Calculated properties

PET-MAD-S 1.6 (machine-learned potential) run on cubic NaCdP in F-43m, no. 216 finished: shear modulus (Hill average) = 30.93 GPa, Young's modulus (Hill average) = 76.51 GPa, elastic constant C11 = 94.94 GPa, elastic constant C12 = 25.20 GPa, elastic constant C44 = 28.56 GPa, Poisson's ratio (Hill average) = 0.237
GGA-PBEsol run on trigonal AlGa₃P₂As₂ in P3m1, no. 156, at 4 GPa finished: lowest optical phonon at the zone centre (negative if imaginary) = 48.70 cm⁻¹
HISS+SOC run on monoclinic HfTiTe₄ in P2/m, no. 10 finished: density of states within about 0.2 eV of the Fermi level = 0.153 states/eV per atom
r²SCAN run on orthorhombic Ca₂PdAu in Amm2, no. 38 finished: resistivity at 300 K = 9.5 μΩ cm
r²SCAN-L run on In2STeSe in Cc finished: volume = 31.5 Å³ per atom
LDA run on trigonal GeHgS₂ in P-3m1, no. 164 (remark: doubtful: it includes the strain energy of another functional's geometry) finished: energy of formation = -0.22 eV per atom
HSE run on tetragonal magnesium germanium diphosphide in I-42d, no. 122 finished: lattice constant a = 5.762 Å, lattice constant c = 10.62 Å, density = 2.994 g/cm³, mean distance to the nearest neighbour = 2.383 Å, shortest distance from Ge to its first shell of neighbours = 2.331 Å, longest distance from Ge to its first shell of neighbours = 2.331 Å [experiment: MgGeP2 (sphalerite, F-43m): density = 2.92 g/cm³ (298 K, X-ray)]
SCAN0 run on monoclinic Cs₂KRbPt₂C₄ in Cm, no. 8, -3% biaxial strain in the (010) plane, other dimensions held finished: calculated smallest direct gap = 2.390 eV
BEEF-vdW run on Ir2Ga3 in P-3m1 finished: energy of formation = -0.33 eV per atom
PET-MAD-S 1.6 (machine-learned potential) run on tetragonal ScZnAsO in P4/nmm, no. 129 finished: bulk modulus = 84 GPa
HSE run on tetragonal Mg₃Cu₂Sn in P4/mmm, no. 123 finished: energy of formation = -0.08 eV per atom
PET-OMat-S (machine-learned potential) run on tetragonal Ti₂HfBi in P4/mmm, no. 123 (remark: without LO-TO splitting) finished: top optical phonon = 200 cm⁻¹